Sc3Nb2C4 (space group R-3m) / r2SCAN / net moment: 0.00 μB/atom
Na3SbO (space group P1), (01-1) surface plane / r2SCAN / surface energy: 0.29 J/m2
Ge5Si3 (space group P-43m) / r2SCAN / volume: 21.7 Å³/atom
monoclinic Nb6C5 / r2SCAN / computed band gap: 0.00 eV; vs observed: Nb6C5 (phase not stated): band gap = 0 eV (a metal, no gap)